First-principles data

According to GGA-PBEsol, a scandium substitutional on chromium in rutile CrO2 (1 out of 8) has a substitution energy E_sub of -2.66 eV.

At the PBE+D3(BJ) level, a sulfur substitutional on nitrogen (site 2 of 2) in beta-N4Si3 (1 out of 24) (remark: doubtful: it includes the strain energy of another functional's geometry) shows a substitution energy E_sub of 5.52 eV.

At the DFT-LDA level, N substituting for O in SrCaO2 (R-3m) (1 in 14) shows a substitution energy E_sub of 5.92 eV.

At the SevenNet-l3i5 (machine-learned potential) level, a lead substitutional on aluminum (site 2 of 2) in Al2Ga3Sb5 (Cm) (1 out of 6) shows a substitution energy E_sub of 0.58 eV.

At the GGA-PBE level, a silver substitutional on cadmium in CdMgSSe (P3m1) (1 out of 9) (remark: doubtful: it includes the strain energy of another functional's geometry) shows a substitution energy E_sub of 2.17 eV.

At the SevenNet-0 (machine-learned potential) level, a zinc substitutional on gallium in Heusler Co2GaMn (1 out of 8) shows a substitution energy E_sub of 0.75 eV.

At the GGA-PBEsol level, Hg substituting for In in Sc3InN4 (I4/mmm) (1 in 4) shows a substitution energy E_sub of 2.84 eV.

According to PET-OMat-S (machine-learned potential), an iron substitutional on platinum in Pt3Se5Te (P31m) (1 out of 9) (remark: doubtful: it includes the strain energy of another functional's geometry) has a substitution energy E_sub of 0.64 eV.

At the r2SCAN meta-GGA level, a silver substitutional on ruthenium in marcasite-type RuSb2 (1 out of 8) (remark: doubtful: it includes the strain energy of another functional's geometry) shows a substitution energy E_sub of 1.66 eV.

According to PBE+D3(BJ), a bromine substitutional on sulfur (site 2 of 3) in HfS3SeSn (P3m1) (1 out of 12) has a substitution energy E_sub of 0.25 eV.

According to PBE+D3(BJ), a nitrogen substitutional on sulfur in GeSSe (P3m1) (1 out of 9) has a substitution energy E_sub of 2.42 eV.

According to r2SCAN meta-GGA, a phosphorus substitutional on arsenic in AsBeLi (P4/nmm) (1 out of 8) (remark: doubtful: it includes the strain energy of another functional's geometry) has a substitution energy E_sub of -0.21 eV.

According to GGA-PBEsol, a bismuth substitutional on germanium (next to 3 Ge and 1 Si) in CGe3Si2 (P3m1) (1 out of 12) has a substitution energy E_sub of 1.69 eV.

At the rev-vdW-DF2 level, P substituting for S (site 2 of 4) in InGa3S4 (P3m1) (1 in 16) shows a substitution energy E_sub of 1.74 eV.

At the GGA-PBEsol level, a scandium substitutional on hafnium in Ba2HfO6Zr (P4/mmm) (1 out of 4) shows a substitution energy E_sub of 2.68 eV.

According to SevenNet-l3i5 (machine-learned potential), a titanium substitutional on calcium in CaH3Ni (R-3m) (1 out of 7) has a substitution energy E_sub of 1.58 eV.

According to GGA-PBEsol, a tungsten substitutional on niobium (site 1 of 2) in N2NbTa (P-6m2) (1 out of 12) has a substitution energy E_sub of 1.63 eV.

According to AM05, In substituting for Au (site 2 of 2) in Au3Ag3Sn2 (Amm2) (1 in 12) (remark: doubtful: it includes the strain energy of another functional's geometry) has a substitution energy E_sub of 0.28 eV.

According to r2SCAN meta-GGA, Mo substituting for Ta in TiTaCo6 (P4/mmm) (1 in 4) (remark: doubtful: it includes the strain energy of another functional's geometry) has a substitution energy E_sub of 0.71 eV.

According to PET-MAD-S 1.6 (machine-learned potential), Ge substituting for Ga in CuGaS2 (R-3m) (1 in 7) has a substitution energy E_sub of 0.96 eV.

According to PET-OMat-S+D3(BJ) (machine-learned potential), a germanium substitutional on antimony in rhombohedral I3Sb (R-3) ((0001)-oriented, in-plane biaxial strain of -0.5%, 1 of 8 sites doped) has a substitution energy E_sub of 0.21 eV.

At the GGA-PBEsol level, V substituting for Si (site 1 of 2) in GeSi2N4 (P21/m) (1 in 8) shows a substitution energy E_sub of 1.87 eV.

At the SevenNet-l3i5+D3(BJ) (machine-learned potential) level, a silicon substitutional on gallium in GaInO4Zn (R3m) (1 out of 4) shows a substitution energy E_sub of -1.16 eV.

According to GGA-PBE, B substituting for C (next to 3 Si and 1 W) in WSiC2 (P3m1) (1 in 18) (remark: doubtful: it includes the strain energy of another functional's geometry) has a substitution energy E_sub of 0.76 eV.

At the PET-OMat-S (machine-learned potential) level, a silver substitutional on gold in AuPd (R-3m) (biaxially strained by -0.5% in the (0001) plane ({111} in cubic notation), substituted fraction 1/16) shows a substitution energy E_sub of -0.05 eV.

According to PET-OMat-S (machine-learned potential), an antimony substitutional on germanium (next to 1 Ge and 3 Si) in GeSi2 (P1) (1 out of 8) has a substitution energy E_sub of 0.85 eV.

According to GGA-PBE, a cadmium substitutional on sodium in H3NaZn (Pm-3m) (1 out of 8) (remark: doubtful: it includes the strain energy of another functional's geometry) has a substitution energy E_sub of 2.73 eV.

At the PET-OMat-S (machine-learned potential) level, a hafnium substitutional on titanium (next to 3 Ge and 7 Si) in GeSi3Ti2 (C2) (1 out of 12) shows a substitution energy E_sub of 0.34 eV.

At the GGA-PBE level, F substituting for O (next to 4 Zn) in MgCdZn2O4 (P3m1) (1 in 16) shows a substitution energy E_sub of -0.32 eV.

At the PET-OMat-S (machine-learned potential) level, a silicon substitutional on gallium in alpha-Ga2O3 (R-3c) (1 out of 16) shows a substitution energy E_sub of -0.87 eV.

At the GGA-PBEsol level, Na substituting for Hf (site 1 of 2) in Hf2NbTi5Si8 (Pmm2) (1 in 4) shows a substitution energy E_sub of 2.40 eV.

According to GGA-PBE, a substitutional iron atom in alpha-Co (P6_3/mmc) (1 out of 36) (remark: doubtful: it includes the strain energy of another functional's geometry) has a substitution energy E_sub of 0.14 eV.